## zinc-blende CdTe (F-43m), Ge on Cd's site, charge +2, atom: Te with 1 Ge at 2.66 Å and 3 Cd at 2.98 Å, 2.7 Å from the defect
r2SCAN ΔSCF results
remark: such values missed their lab check, which had only other elements; less sure, as charge may have moved towards the hole
binding-energy shift of the Te 3d photoemission peak from its position in the defect-free material: 1.07 eV
final-state contribution to the Te 3d core-level shift relative to the perfect crystal: -0.15 eV

## the reaction TiO(CH3CH(CH3)O)2* → Ti(CH3CH(CH3)O)2* + O* on N/Ti-terminated TiN(100)
rev-vdW-DF2 results
remark: this method puts whole depositions too far uphill
reaction energy E_rxn, non-interacting separate adsorbates: 1.83 eV

## decomposition of chemisorbed or physisorbed Al(CH₃)₂F to surface-bound Al(CH₃)₂ and F on Al/Ru-terminated RuAl(110)
harmonic transition-state theory on r2SCAN+rVV10//rev-vdW-DF2 results
remark: the same calculation in rev-vdW-DF2 missed its lab check on barriers; the slab's lower magnetic state isn't used
lg(k_fwd/s⁻¹) at 200 °C: 4.6
lg(k_fwd/s⁻¹) at 300 °C: 6.1
lg(k_fwd/s⁻¹) at 400 °C: 7.2
log10 of the reverse rate constant in s⁻¹ at 300 °C, per site at unit coverages: 10.3
log10 of the reactive sticking probability at 300 °C: 0.0

## fluorite calcium fluoride, Se substituting for F (Se_F)
r²SCAN results
nearest-neighbour Se–F distance, charge state +5: 1.85 Å
off-center displacement of Se (charge state +5): 2.14 Å
nearest-neighbour Se–F distance, charge state +3: 1.97 Å
off-center displacement of Se (charge state +3): 1.79 Å
nearest-neighbour Se–F distance, charge state +2: 1.98 Å
off-center displacement of Se (charge state +2): 1.60 Å